Computed values

Compound & Space group & Method & Result \\
\hline
KLiSi$_2$O$_5$ & No. 4 & DFT-HSE06 & theoretical smallest direct gap 6.72 eV \\
Na$_5$LiSi$_2$O$_7$ & No. 1 & DFT-r2SCAN & volumetric mass density 2.60 g/cc; ΔE vs. competing phases 56 meV atom⁻¹; cohesive energy 4.79 eV per atom \\
WMo$_2$Si$_6$ & No. 139 & DFT-r2SCAN & E$_f$ -0.42 eV per atom \\
Rb2AuAs & Cmcm & DFT-PBE & net magnetization 0.00 Bohr magnetons per atom \\